DFT results

Calculations on a boron vacancy paired with nitrogen-site carbon (V_B–C_N) in h-boron nitride (charge state -1, total spin S = 1/2, near-C1 symmetry, experimental lattice constants) with PBEsol on HSE06 geometries (remark: a lower, rearranged state exists) yield a spin population summed over all B atoms of 0.22 electrons, a spin population summed over all C atoms of 0.53 electrons and a spin population summed over all N atoms of 0.25 electrons.